DFT results

Q: What does r²SCAN give for Ti(AsO4)F [C2/c, monoclinic] (T = 600 K)?
A: The lattice heat conductivity is 3.0 W/(m·K), the lattice thermal conductivity κ_pure of isotopically pure material is 3.0 W/(m·K), the κ_ph with boundary scattering for 100 nm grains is 2.7 W/(m·K), the lattice component of thermal diffusivity is 1.0 mm²/s, the volumetric heat capacity at constant volume is 2.93 MJ/(m³ K) and the heat-capacity-weighted anharmonic phonon linewidth as a percentage of frequency is 5.4.

Q: What does r²SCAN give for Na4UO5 [I4/m, tetragonal] (T = 600 K)?
A: The ω at 50% κ_ph accumulation (100 nm grains) is 72 cm^-1 and the ω at 90% κ_ph accumulation (100 nm grains) is 494 cm^-1.